DFT results

compound, case, theory, remark, result
low-density a-InGaZnO4 (ρ = 5.24 g/cm³), "O atom (bonded to 1 In, 1 Ga and 1 Zn at 1.84 to 2.08 Å), pristine structure from quench run 8", r2SCAN with semicore states, such values missed their lab check; a learned potential made the glass, quadrupole coupling C_Q of ¹⁷O 5.28 MHz
amorphous In-Ga-Zn oxide (In:Ga:Zn = 2:2:1), "O atom (bonded to 2 In and 2 Zn at 1.98 to 2.27 Å), defect-free, quenched sample 4", r2SCAN with semicore states, such values missed their lab check; a learned potential made the glass, quadrupole coupling C_Q of ¹⁷O 3.44 MHz
a-In-Zn-O (cation ratio In:Zn = 1:1), "O atom (bonded to 3 In and 1 Zn; 3.03 Å from the defect) at interstitial H (charge +1; as a hydroxyl; nearest metals Zn at 2.4 Å, In at 2.5 Å, Zn at 2.6 Å, In at 2.7 Å and Zn at 2.7 Å)", r²SCAN, "such values missed their lab check; a learned potential made the glass; includes a lasting rearrangement of the glass; the sign means little, as η is near 1", quadrupole coupling C_Q of ¹⁷O 2.91 MHz; field-gradient asymmetry η 0.98
"amorphous mixed oxide of indium, gallium and zinc in the atomic proportions 1:1:2", "O atom (bonded to 1 In, 1 Ga and 1 Zn; to 1 In, 1 Ga and 2 Zn without the defect; 1.61 Å from the defect) at interstitial H (charge +1; as a hydroxyl; nearest metals Zn at 2.3 Å, Ga at 2.4 Å, Ga at 2.7 Å, Zn at 2.9 Å and Zn at 3.1 Å)", HSE06 on r2SCAN geometries, such values missed their lab check; a learned potential made the glass; includes a lasting rearrangement of the glass, quadrupole coupling C_Q of ¹⁷O -4.23 MHz
"amorphous mixed oxide of indium, gallium and zinc in the atomic proportions 5:1:3", "O atom (bonded to 2 In and 2 Zn; 2.39 Å from the defect) at interstitial H (charge -1; as H on metal; nearest metals In at 1.8 Å, In at 2.1 Å, Zn at 2.3 Å, In at 3.2 Å and In at 3.3 Å)", r²SCAN, such values missed their lab check; a learned potential made the glass; usually not the lowest form at this charge; includes a lasting rearrangement of the glass, quadrupole coupling C_Q of ¹⁷O 1.98 MHz; field-gradient asymmetry η 0.58
"amorphous mixed oxide of indium, gallium and zinc in the atomic proportions 4:2:3", "O atom (bonded to 3 In and 1 Zn; 3.46 Å from the defect) at an O vacancy (charge 0; the missing O was bonded to 3 In; nearest metals In at 1.6 Å, In at 2.0 Å, In at 2.2 Å, Ga at 3.0 Å and Zn at 3.2 Å)", r²SCAN, such values missed their lab check; a learned potential made the glass, quadrupole coupling C_Q of ¹⁷O -4.16 MHz; field-gradient asymmetry η 0.30
"amorphous mixed oxide of indium, gallium and zinc in the atomic proportions 5:1:6", "O atom (bonded to 2 In and 1 Zn; 3.57 Å from the defect) at an O vacancy (charge 0; the missing O was bonded to 1 In, 1 Ga and 2 Zn; nearest metals Ga at 1.7 Å, In at 1.8 Å, Zn at 1.9 Å, Zn at 2.8 Å and Zn at 2.9 Å)", HSE06 on r2SCAN geometries, such values missed their lab check; a learned potential made the glass, quadrupole coupling C_Q of ¹⁷O 5.07 MHz
"amorphous mixed oxide of indium, gallium and zinc in the atomic proportions 1:3:2", "O atom (bonded to 2 Ga and 1 Zn; 3.52 Å from the defect) at interstitial H (charge -1; as a hydroxyl; nearest metals Zn at 2.5 Å, In at 2.7 Å, Ga at 2.8 Å, In at 2.8 Å and In at 3.0 Å)", r²SCAN, "such values missed their lab check; a learned potential made the glass; metals trap two of the electrons, and in HSE06 such forms are almost never as stable as charge +1; includes a lasting rearrangement of the glass", quadrupole coupling C_Q of ¹⁷O 3.97 MHz; field-gradient asymmetry η 0.49
"amorphous mixed oxide of indium, gallium and zinc in the atomic proportions 10:1:1", "O atom (bonded to 2 In and 1 Zn; 3.82 Å from the defect) at an O vacancy holding one H (charge +1; as H on metal; the missing O was bonded to 4 In; nearest metals In at 2.0 Å, In at 2.3 Å, In at 2.6 Å, In at 2.7 Å and Ga at 3.4 Å)", r²SCAN, such values missed their lab check; a learned potential made the glass, quadrupole coupling C_Q of ¹⁷O 4.06 MHz; field-gradient asymmetry η 0.86
"amorphous mixed oxide of indium, gallium and zinc in the atomic proportions 2:1:1", "O atom (bonded to 3 In and 1 Zn; 3.82 Å from the defect) at an O vacancy (charge +2; the missing O was bonded to 1 In and 2 Ga; nearest metals In at 2.0 Å, Ga at 2.6 Å, Ga at 2.7 Å, Zn at 3.1 Å and Zn at 3.3 Å)", r²SCAN, "such values missed their lab check; a learned potential made the glass; the sign means little, as η is near 1", quadrupole coupling C_Q of ¹⁷O 2.50 MHz; field-gradient asymmetry η 0.94
amorphous In-Ga-Zn oxide (In:Ga:Zn = 1:2:1), "O atom (bonded to 1 In, 1 Ga and 1 Zn; to 2 In, 1 Ga and 1 Zn without the defect; 3.75 Å from the defect) at an O vacancy (charge 0; the missing O was bonded to 1 In and 2 Ga; nearest metals In at 1.6 Å, Ga at 1.7 Å, Ga at 2.9 Å, In at 3.1 Å and Zn at 3.4 Å)", r²SCAN, "such values missed their lab check; a learned potential made the glass; includes a lasting rearrangement of the glass; the sign means little, as η is near 1", quadrupole coupling C_Q of ¹⁷O 2.50 MHz; field-gradient asymmetry η 0.92